Fe4AlGe (P3m1) by r²SCAN => reflectance at 58.4 nm by TDDFT 14.6 %, reflectance at 30.4 nm by TDDFT 0.47 %, depth of absorption at 58.4 nm by TDDFT 11.5 nm, depth of absorption at 30.4 nm by TDDFT 25.0 nm
intermetallic FeIr7 (Fm-3m) by r²SCAN => reflectance at 58.4 nm by TDDFT 30.1 %, reflectance at 30.4 nm by TDDFT 2.63 %, depth of absorption at 58.4 nm by TDDFT 3.7 nm, depth of absorption at 30.4 nm by TDDFT 13.5 nm
intermetallic VOs (Pm-3m) by LDA => reflectance at 58.4 nm by TDDFT 28.2 %, reflectance at 30.4 nm by TDDFT 0.63 %, depth of absorption at 58.4 nm by TDDFT 4.9 nm, depth of absorption at 30.4 nm by TDDFT 16.4 nm
Nb4CsO5F (P4/mmm) by r²SCAN => reflectance at 58.4 nm by TDDFT 13.8 %, reflectance at 30.4 nm by TDDFT 2.55 %, depth of absorption at 58.4 nm by TDDFT 7.3 nm, depth of absorption at 30.4 nm by TDDFT 8.3 nm